First-principles data

## Si6Ta2W in C222, No. 21, (001) slab, 19.6 Å film
DFT (r2SCAN) results
average DOS within approximately ±0.2 eV of the Fermi level: 0.460 states/eV per atom

## CsCl-type AuLu, (110) slab, 12.3 Å film
LDA (VWN) results
remark: doubtful
average DOS within approximately ±0.2 eV of the Fermi level: 0.589 states/eV per atom

## fluorite-type Al2Cu in Fm-3m, No. 225, (110) slab, 4.1 Å film
DFT (PBEsol) results
remark: doubtful
average DOS within approximately ±0.2 eV of the Fermi level: 0.424 states/eV per atom

## GePbSn2 in P3m1, No. 156, (11-20) slab, 9.2 Å film
DFT (PBEsol) results
average DOS within approximately ±0.2 eV of the Fermi level: 0.375 states/eV per atom

## CGeSi4 in Cm, No. 8
DFT (PBEsol) results
average DOS within approximately ±0.2 eV of the Fermi level: 0.079 states/eV per atom

## NaCl-type SbSn, (110) slab, 17.2 Å film
DFT (PBE) results
average DOS within approximately ±0.2 eV of the Fermi level: 0.518 states/eV per atom

## WC-type AsTa, (11-20) slab, 11.8 Å film
DFT (PBE) results
average DOS within approximately ±0.2 eV of the Fermi level: 0.379 states/eV per atom

## MoNiSi, (110) film, about 10 Å thick (on the ordered crystal's own axes), with Nb for the outermost Mo
PW91 results
average DOS within approximately ±0.2 eV of the Fermi level: 0.987 states/eV per atom
electron spin polarization in an energy window around E_F: 12.89 %
maximum site-projected spin moment: 0.707 Bohr magnetons